{"formula": "zincblende InP", "sg": "No. 216", "case": "defect pair of a P vacancy and a Si-on-In substitution, charge +1, spin 1/2, about Cs symmetry, nucleus: Si with 3 P at 2.28 Å, part of the defect and with the most spin", "xc": "DD-PBE0 on HSE06 geometries", "remark": "the isotropic part lacks core polarization", "²⁹Si isotropic hyperfine coupling constant [MHz]": -463, "A_dip(²⁹Si) (A∥ = A_iso + 2A_dip) [MHz]": -49.2}
{"formula": "clean β-Ga2O3(010) surface", "case": "F atom (bonded to Mo; F-Mo 1.81 Å; one of 2 alike) of intact adsorbed MoF6, at a coverage of 0.73/nm²", "xc": "PBEsol ΔSCF on r2SCAN+rVV10 geometries", "remark": "its lab check passed, but had no case like this; the surface is metastable, as it has a lower form; partly dissociated, with a bond stretched by over 18%; at best metastable, as a reacted form is lower; a bond of the surface opens; less sure, as electrons probably drifted into a level that the hole pulls down", "binding energy E_b of the fluorine 1s level with respect to the vacuum level of the surface without adsorbates (calibrated to one measured line) [eV]": 690.91}
{"formula": "α-Al2O3", "sg": "No. 167", "case": "defect pair of an O vacancy and a Zn-on-Al substitution, charge +2, spin 1/2, about C1 symmetry, nucleus: O with 4 Al at 1.87 to 1.96 Å, 3.77 Å from the atom with the most spin", "xc": "DD-PBE0 on HSE06 geometries", "¹⁷O isotropic hyperfine coupling constant [MHz]": -3.92, "anisotropic ¹⁷O hyperfine coupling constant b (A∥ = a + 2b) [MHz]": -3.82, "e²qQ/h for ¹⁷O [MHz]": 2.42, "∫(ρ↑ − ρ↓) dV over the atom's Voronoi cell [electrons]": 0.021}
{"formula": "a C dangling bond (backed by three Si) with added OH near the interface of Al2O3 on 4H-SiC(0001)", "case": "1.1 Å into the 4H-SiC from interface 2, the C face, (000-1), of 4H-SiC against Al2O3", "xc": "HSE", "remark": "one site in one model; the site was built around H, so may be tight; a lower structure may be missing; the passivant also bonds to other atoms; its depth differs with its charge; not checked against measurements", "passivation reaction energy (negative if exothermic) exchanging atoms with O2 molecules and H2 molecules (Fermi level at mid-gap of 4H-SiC) [eV]": -2.05, "reaction energy for defect + H2O → passivated defect + 1/2 H2 (negative if exothermic), Fermi level at midgap of 4H-SiC [eV]": 0.56}
{"formula": "TiSi", "sg": "Pnma", "case": "Ti migration by the vacancy mechanism, self-diffusion, axes b < c < a", "xc": "optB86b-vdW on r2SCAN geometries", "remark": "not checked against measurements; activation energies built on it missed their lab check", "barrier to long-range 3D migration [eV]": 3.46}
{"formula": "Ti", "sg": "No. 194", "case": "free-standing (0001) slab, 0.46 nm thick,, at 300 K, for charge transport in the [11-20] direction in a slab of 2 atomic planes", "xc": "PBEsol on rescaled r2SCAN geometries", "remark": "not checked against measurements", "width-normalized ballistic conductance [G₀/nm]": 8.74, "ballistic conductance per unit cross-sectional area [×10¹⁵ S/m²]": 1.48, "Sharvin conductance per unit area relative to the bulk value": 2.26, "conductivity relative to bulk at the same constant relaxation time": 1.62, "proportion of the ballistic conductance G_bal in the spin channel with the higher transmission [%]": 50}
{"formula": "α-cristobalite SiO2(101) with a single-silanol density of 4.9 nm⁻²", "case": "band of the O-H stretch of OH bonded to Hf and Si (one mode per cell) at the reacting site after the step O-HfBr3* + H2O → O-HfBr2(OH)* + HBr (earlier: HfBr4 binds at O-H and loses Br as HBr), supercell cross-section 1.6 nm²", "xc": "rev-vdW-DF2", "remark": "not checked against measurements; the product may have lower forms", "IR intensity per cell with the field normal to the surface [km/mol]": 10}
{"formula": "diamond cubic Si", "case": "defect pair of a substitutional Se atom and a substitutional S atom, lowest formation energy configuration for each q", "xc": "HSE", "minimum principal component of the elastic dipole tensor for q = 0 (positive = expansive) [eV]": -0.1, "second-largest principal component of the elastic dipole tensor for charge state 0 (positive if the defect expands the lattice) [eV]": -0.1, "maximum eigenvalue of the elastic dipole tensor P_ij for q = 0 (positive = expansive) [eV]": 5.9}
{"formula": "amorphous Ga-Zn oxide (Ga:Zn = 2:1)", "case": "O atom (bonded to 1 Ga and 2 Zn; 3.45 Å from the defect) at an O vacancy (charge +2; the missing O was bonded to 2 Ga and 2 Zn; nearest metals Ga at 2.1 Å, Ga at 2.3 Å, Zn at 2.4 Å, Zn at 2.7 Å and Ga at 3.6 Å)", "xc": "r²SCAN", "remark": "not checked against measurements; a learned potential made the glass; without the cell's charged background, about 0.2 eV higher per unit of positive charge; with the core hole its sign may differ", "initial-state contribution to the O 1s binding energy shift from the average over O atoms in the defect-free film [eV]": -0.50, "O 1s BE shift (initial state only, same atom, defective minus pristine) [eV]": -0.19}
{"formula": "amorphous Si2N2O with 1.7 NH2, 3.4 OH and 3.4 NH per nm²", "case": "etch step (*NH)2(*O)SiF + HCl(g) → (*NH)2SiClF + *OH (HCl breaking the Si-O back bond), at the Si that starts bonded to F at 1.59, O at 1.64, N at 1.69 and N at 1.71 Å, whose 1.64 Å bond breaks, 1.18 nm² cell", "xc": "rev-vdW-DF2//r2SCAN+rVV10", "remark": "r2SCAN+rVV10 missed its lab check on barriers; a higher saddle may lie on the way; a proton is already shared or passed in the adsorbed state; its edge-sharing tetrahedra may be unusually reactive; one patch of a glass that a learned potential made; one site of one small amorphous model; the surface is metastable, as it has a lower form", "E_a (from the adsorbed state) [eV]": 1.79}
{"formula": "amorphous mixed oxide of indium, gallium and zinc in the atomic proportions 1:4:1", "case": "In atom (bonded to 5 O; 3.58 Å from the defect) at an O vacancy (charge 0; the missing O was bonded to 3 Ga; nearest metals Ga at 1.4 Å, Ga at 1.7 Å, Ga at 2.4 Å, Ga at 3.5 Å and In at 3.6 Å)", "xc": "r²SCAN", "remark": "not checked against measurements; a learned potential made the glass; with the core hole its sign may differ", "initial-state contribution to the In 1s binding energy shift from the average over In atoms in the defect-free film [eV]": -0.08, "In 1s BE shift (initial state only, same atom, defective minus pristine) [eV]": 0.07}
{"formula": "ordered inverse spinel Zn2SnO4", "sg": "No. 91", "case": "La-on-Sn substitution, chemical potentials referenced to the elemental phases", "xc": "r2SCAN with HSE06 band edges", "remark": "not checked against measurements", "energy of defect formation with the Fermi level at the gap centre [eV]": -1.32, "thermodynamically stable charge state at E_F = E_VBM + E_g/2 [e]": -1}